According to DFT-r2SCAN, the (101) surface of Ag6SiO4(SO4) (I41/amd) (ending in half a plane of Ag2O2 over 2 O) has an outer atoms move out from slab middle (Ag) of -0.68 Å and an outer atoms move out from slab middle (O) of 0.20 Å.